{"formula": "tetragonal indium aluminum phosphide InAlP₂", "sg": "#115", "case": "chromium interstitial", "xc": "r²SCAN with HSE06 band edges", "remark": "a lower state may be missing; a charge may not be stable; a further charge may be stable", "highest stable charge state [e]": 2}
{"formula": "B-Nb₂O₅", "case": "lanthanum substitutional on niobium", "xc": "DD-RSH-CAM", "remark": "a further charge may be stable", "highest stable charge state [e]": 2, "lowest value of q among the stable charge states [e]": -2}
{"formula": "monoclinic As₂Se₃", "sg": "#12", "case": "gold interstitial", "xc": "hybrid DFT (HSE06)", "remark": "a lower state may be missing; a charge may not be stable; this method missed its lab check", "highest stable charge state [e]": 3}
{"formula": "tetragonal HfSiO₄", "sg": "#141", "case": "platinum substitutional on hafnium", "xc": "DD-RSH-CAM", "remark": "a further charge may be stable; the carriers may be the host's own; a charge may not be stable", "highest stable charge state [e]": 2}
{"formula": "rhombohedral YOF", "sg": "#166", "case": "erbium substitutional on yttrium", "xc": "hybrid DFT (HSE06)", "remark": "the carriers may be the host's own; a further charge may be stable", "highest stable charge state [e]": 0.00}
{"formula": "B1 PbS", "case": "oxygen interstitial", "xc": "DD-RSH-CAM", "remark": "a further charge may be stable; a lower state may be missing; this method missed its lab check", "highest stable charge state [e]": 0.00, "lowest value of q among the stable charge states [e]": -2}
{"formula": "orthorhombic magnesium zinc oxide MgZnO₂", "sg": "#26", "case": "silver substitutional on magnesium, chemically ordered alloy", "xc": "DD-RSH-CAM", "remark": "a charge may not be stable; a further charge may be stable; this method missed its lab check", "highest stable charge state [e]": 2, "lowest value of q among the stable charge states [e]": -1}
{"formula": "zinc-blende GaSb", "sg": "F-43m", "case": "Pt on Ga's site", "xc": "hybrid DFT (HSE06)", "remark": "a further charge may be stable", "highest stable charge state [e]": 0.00}
{"formula": "cubic GaP", "case": "boron interstitial", "xc": "r²SCAN with HSE06 band edges", "remark": "a charge may not be stable; a lower state may be missing; a further charge may be stable", "highest stable charge state [e]": 3}
{"formula": "rhombohedral Sb₂Te₃", "sg": "#166", "case": "lead substitutional on antimony", "xc": "r²SCAN+rVV10 with HSE06 band edges", "remark": "this method missed its lab check", "highest stable charge state [e]": 0.00, "lowest value of q among the stable charge states [e]": -1}
{"formula": "cubic indium aluminum arsenide InAl₃As₄", "sg": "#215", "case": "nickel substitutional on aluminum, chemically ordered alloy", "xc": "hybrid DFT (HSE06)", "remark": "this method missed its lab check", "highest stable charge state [e]": 0.00, "lowest value of q among the stable charge states [e]": -2}
{"formula": "luzonite-type Ga₃AlAs₄", "case": "iron substitutional on aluminum, chemically ordered alloy", "xc": "r²SCAN with HSE06 band edges", "remark": "this method missed its lab check", "highest stable charge state [e]": 0.00, "lowest value of q among the stable charge states [e]": -1}
{"formula": "rhombohedral LaAlO₃", "sg": "#167", "case": "molybdenum substitutional on aluminum", "xc": "hybrid DFT (HSE06)", "highest stable charge state [e]": 3, "lowest value of q among the stable charge states [e]": -1}
{"formula": "zincblende CdS", "case": "vanadium substitutional on cadmium", "xc": "r²SCAN with HSE06 band edges", "remark": "a charge may not be stable; this method missed its lab check", "highest stable charge state [e]": 2}
{"formula": "tetragonal Al₂SbAs", "sg": "#115", "case": "carbon interstitial, chemically ordered alloy", "xc": "hybrid DFT (HSE06)", "remark": "a lower state may be missing; this method missed its lab check", "highest stable charge state [e]": 1, "lowest value of q among the stable charge states [e]": -1}
{"formula": "orthorhombic Si₂CN₄", "sg": "#41", "case": "tungsten substitutional on silicon", "xc": "r²SCAN with HSE06 band edges", "highest stable charge state [e]": 2}
{"formula": "rocksalt PbSe", "sg": "#225", "case": "silicon substitutional on lead", "xc": "DD-RSH-CAM", "remark": "this method missed its lab check", "highest stable charge state [e]": 2, "lowest value of q among the stable charge states [e]": 0.00}
{"formula": "stibnite Sb₂S₃", "sg": "#62", "case": "palladium interstitial", "xc": "DD-RSH-CAM", "remark": "a lower state may be missing; a charge may not be stable; a further charge may be stable; this method missed its lab check", "highest stable charge state [e]": 4}
{"formula": "zircon-type ZrSiO₄", "case": "molybdenum substitutional on zirconium", "xc": "DD-RSH-CAM", "highest stable charge state [e]": 2}
{"formula": "rhombohedral BaTiO₃", "case": "vanadium substitutional on titanium", "xc": "r²SCAN with HSE06 band edges", "remark": "this method missed its lab check", "highest stable charge state [e]": 1, "lowest value of q among the stable charge states [e]": -2}
{"formula": "cubic magnesium zinc selenide MgZn₇Se₈", "sg": "#216", "case": "silicon substitutional on magnesium, chemically ordered alloy", "xc": "DD-RSH-CAM", "remark": "a further charge may be stable", "highest stable charge state [e]": 2, "lowest value of q among the stable charge states [e]": 0.00}
{"formula": "hafnium zirconium oxide HfZrO₄", "sg": "#2", "case": "cadmium substitutional on zirconium, chemically ordered alloy", "xc": "hybrid DFT (HSE06)", "remark": "a charge may not be stable; a further charge may be stable", "highest stable charge state [e]": 1}
{"formula": "monoclinic scandium aluminum nitride ScAl₇N₈", "sg": "#8", "case": "platinum substitutional on scandium, chemically ordered alloy", "xc": "DD-RSH-CAM", "remark": "the carriers may be the host's own; a charge may not be stable; a further charge may be stable", "highest stable charge state [e]": 3}
{"formula": "cubic magnesium cadmium telluride Mg₃CdTe₄", "sg": "#215", "case": "manganese substitutional on magnesium, chemically ordered alloy", "xc": "r²SCAN+rVV10 with HSE06 band edges", "remark": "a charge may not be stable; a further charge may be stable; this method missed its lab check", "highest stable charge state [e]": 1, "lowest value of q among the stable charge states [e]": 0.00}
{"formula": "cubic La2O3", "sg": "Ia-3", "case": "W on La's site, on the 24d site with 6 O neighbours at a mean 2.45 Å", "xc": "DD-RSH-CAM", "remark": "a further charge may be stable", "highest stable charge state [e]": 3}
{"formula": "zincblende ZnS", "case": "magnesium interstitial", "xc": "DD-RSH-CAM", "remark": "a lower state may be missing; a further charge may be stable; this method missed its lab check", "highest stable charge state [e]": 2, "lowest value of q among the stable charge states [e]": 0.00}
{"formula": "cubic perovskite SrTiO₃", "case": "rhodium substitutional on titanium", "xc": "DD-RSH-CAM", "remark": "the carriers may be the host's own; a charge may not be stable; a further charge may be stable", "highest stable charge state [e]": 3}
{"formula": "α-Ga₂O₃", "sg": "#167", "case": "sodium substitutional on gallium", "xc": "hybrid DFT (HSE06)", "remark": "a further charge may be stable", "highest stable charge state [e]": 2}
{"formula": "Zr adatom defect in free-standing monolayer MoTe₂ (2H phase)", "xc": "hybrid DFT (HSE06)", "most positive stable charge state [e]": 2, "smallest stable q (signed) [e]": -1}
{"formula": "tetragonal PbTiO₃", "case": "cerium substitutional on titanium", "xc": "r²SCAN with HSE06 band edges", "remark": "a charge may not be stable; a further charge may be stable; not checked against measurements", "highest stable charge state [e]": 2}
{"formula": "rhombohedral lead zirconium titanium oxide Pb₂ZrTiO₆", "sg": "#160", "case": "silver substitutional on zirconium", "xc": "DD-RSH-CAM", "remark": "a charge may not be stable; a further charge may be stable", "highest stable charge state [e]": 4}
{"formula": "cubic magnesium zinc selenide MgZn₃Se₄", "sg": "#215", "case": "iron substitutional on zinc, chemically ordered alloy", "xc": "DD-RSH-CAM", "remark": "this method missed its lab check", "highest stable charge state [e]": 1, "lowest value of q among the stable charge states [e]": 0.00}